Crystal; Symmetry; System; Method; Remark; Result
AlGaS₂Te; Cc; -; HSE06 hybrid DFT; -; energy of formation -0.8 eV per atom
Lu₂Zr₂Ag; I4/mmm; -; SevenNet-0 (machine-learned potential); doubtful: it relaxed to a cell whose proportions differ from the given one's by over 8%; lowest optical phonon at the zone centre (negative if imaginary) 49.45 cm⁻¹
ZrRuN; P4/nmm; -; optB88-vdW; -; volume 13 Å³ per atom
Pd2P; Fm-3m; -; DFT-LDA; -; volume 15 Å³ per atom
Sc₂YAl₂N₅; R3̄m; -; HSE06 hybrid DFT; -; calculated band gap 1.5 eV
Ta3Cr; Immm; on the lattice of V3Cr; DFT (PBEsol); without LO-TO splitting; top optical phonon 366 cm⁻¹
HgZn₃SeTe₃; Amm2; -; MS0; -; volume 28 Å³ per atom
TiPtNiAl; F4̄3m; -; PET-OMat-S (machine-learned potential); -; bulk modulus 175 GPa